Calculated properties

Calculations on Ni at the Σ11 (113)[1-10] symmetric tilt grain boundary in fcc Rh (substituting for Rh, 1.19 solute atoms per nm²) with r2SCAN meta-GGA (remark: the functionals differ on the solute's moment) yield a μ(Ni solute) of 0.84 Bohr magnetons.